Computed values

When CoAsS4 (space group C2/m) is calculated with r2SCAN+rVV10, the mean Co-site bond distance (CN = 6) is 2.259 Å. We ran DFT (PBEsol) on Ti3MnFe2 (space group P4/mmm) (at 8 GPa) and found that its density of states N(E) averaged over approximately E_F ± 0.2 eV is 0.627 states/eV per atom, its spin polarization near the Fermi level is -18.68 % and its largest atomic spin magnetic moment is 0.270 μ_B.